Within ωB97M-V//r2SCAN+rVV10, the reaction O-Hf(C5H5)(NMe2)2* + H2O → O-Hf(C5H5)(NMe2)(OH)* + HNMe2 (co-reactant's ligand exchange; following O-H* + HfCp(NMe2)3 → O-Hf(C5H5)(NMe2)2* + HNMe2; the grafted Hf is bonded to two O and one OH of the surface) on hydroxylated m-ZrO2(001) with 7.5 bridging OH groups per nm² (1.07 nm² supercell) (remark: r2SCAN+rVV10 missed its lab check on barriers; a higher saddle may lie on the way; the barrier may be largely the molecule's release from another site; the saddle may be that of another motion) is found to have an activation energy (largest minimum-to-saddle rise) of 1.17 eV, an apparent barrier referenced to separated reactants of 0.23 eV and a reverse reaction barrier, largest minimum-to-saddle-point rise of 0.84 eV.
the dissociation of adsorbed N2H4 into 2 adsorbed NH2 on Rh(211) with 2.8 preadsorbed CH2CHCH2 per nm² (supercell area of 1.07 nm²) was studied in RPBE//rev-vdW-DF2 (remark: any barrier to entering the layer is left out), where its transition-state energy relative to the gas-phase reactant equals 0.27 eV.
Within rev-vdW-DF2, WOF4* dissociation into WF4* and O* on the Si-terminated (112) surface of tetragonal WSi2 with 6.4 preadsorbed Cl atoms per nm² (supercell area of 1.24 nm²) (remark: this method missed its lab check on clean surfaces' barriers; the layer has a lower arrangement that the search missed; the saddle has no imaginary mode on a rigid slab; the surface itself rearranges; may include a further rebuilding of the surface) is found to have a transition-state energy relative to the gas-phase reactant of 1.33 eV.
Within r2SCAN, an O vacancy with added 2 H near the interface of monoclinic HfO2(001) on amorphous SiO2 (0.2 Å into the monoclinic HfO2 from interface 1) (remark: one site in one model; the same calculation in HSE06 missed its lab check) is found to have a Fermi level above the monoclinic HfO2 VBM at which charge states 0 and -2 have equal formation energy of 4.29 eV.
A substitutional gold impurity in carbon (C) in Fd-3m (charge 0, spin 3/2, about Td symmetry, nucleus: C with 3 C at 1.49 Å and 1 Au at 1.91 Å, 1.91 Å from the atom with the most spin, mean of 4 alike) was studied in PBEsol on HSE06 geometries, where its A_iso(¹³C) equals 8.28 MHz, its dipolar ¹³C hyperfine coupling constant T (A∥ = a_iso + 2T) equals 13.4 MHz and its spin density integrated over the atom's Voronoi cell equals 0.343 electrons.
Within collision-limit rate theory on r2SCAN-D4//ωB97X-D3(BJ), the exchange reaction HfH2Cl2(g) + AlH3(g) → HfH3Cl(g) + AlH2Cl(g) (remark: not checked against measurements; no saddle was found, and the real rate may be far lower; the pair may be trapped as a complex) is found to have a log10 of an upper limit on the rate constant (cm³ molecule⁻¹ s⁻¹) at 100 °C in the high-pressure limit of -17.1, a log10 of an upper limit on the rate constant (cm³ molecule⁻¹ s⁻¹) at 200 °C in the high-pressure limit of -15.3, a log10 of an upper limit on the rate constant (cm³ molecule⁻¹ s⁻¹) at 300 °C in the high-pressure limit of -14.1 and a log10 of an upper limit on the rate constant (cm³ molecule⁻¹ s⁻¹) at 400 °C in the high-pressure limit of -13.3.
Within r2SCAN+rVV10, the reaction O-H* + AlMe3 → O-AlMe2* + CH4 (first ligand exchange) on chlorinated α-Al2O3(0001), with 5.1 terminal Cl and 5.1 bridging OH per nm² (1.37 nm² cell) is found to have a final-state Al–O bond length (new bond) of 1.86 Å.
Si–O bond breaking mediated by two HF in the SiO2 model compound Si(OH)F2-OSi(OH)3 in water (3 additional explicit water molecules, 1 M preassociated etchant, alternative associative pathway, not the lowest path found) was studied in LC-ωPBE-D3(BJ)/SMD//B3LYP-D4 (remark: this method missed its lab check), where its Gibbs free energy barrier at 25 °C (largest rise from the reactants or any preceding minimum) equals 42.5 kJ/mol.
antipolar orthorhombic (Pbca) Hf0.5Zr0.5O2 with La on 6.25% of the cation sites and Ta on 6.25% of the cation sites (clamped to the polar phase's (001) plane at 0% biaxial strain, in its own lowest orientation, one quasi-random Hf14Zr14La2Ta2O64 cell) was studied in PBEsol (remark: not checked against measurements), where its energy relative to the polar orthorhombic Pca2_1 film equals -11.7 meV per formula unit.
An O atom (bonded to 1 Ga at 1.83 Å, 1 Al at 1.86 Å and 1 In at 2.24 Å; 1.8 Å from the defect's centre; 0.4 Å into the amorphous Al2O3 from the interface) at a Ga dangling bond (backed by two As and one O) (charge +1; 0.8 Å into the In0.5Ga0.5As from the interface) in a stack of Al2O3/In0.5Ga0.5As(001) stack (cation-terminated substrate) was studied in r2SCAN ΔSCF on HSE06 geometries (remark: atoms' shifts narrowly missed their lab check; one small model of the interface; the alloy is an ordered stand-in), where its O 1s XPS peak shift toward higher binding energy from the average position inside the amorphous Al2O3 before the defect is introduced equals -0.21 eV.
a parallel bilayer of CdCl2 on ZrSe2 with its upper layer shifted 7/12 of the cell's long diagonal from AbC CaB stacking (lateral sites named A, B, C from below, anions in upper case, cations in lower case, layers strained to a common in-plane lattice, AbC AbC at 1/3) was studied in r2SCAN+rVV10 (remark: not checked against measurements), where its total energy relative to the AbC AbC-stacked bilayer equals 13.74 meV per unit cell, its interlayer gap Δz between the interfacial atomic planes equals 3.189 Å and its electrostatic potential jump from the vacuum below to the vacuum above equals 35.7 mV.
The recoil ejection of Br from the surface of initially clean Al(110) with 1.1 Br atoms added per nm² (outermost Br atom with 1 Br-Al bond to the surface, recoil along the outward surface normal, 0.90 nm² cell, 0 K) was studied in RPBE on r2SCAN geometries (remark: the same calculation in r2SCAN missed its lab check on differences between elements' cohesive energies), where its unrelaxed removal energy of neutral Br (all atoms fixed) equals 3.00 eV.